Computed values

WAlGe in Fdd2 was studied in DFT (r2SCAN), where its magnetic moment equals 0.00 Bohr magnetons per atom.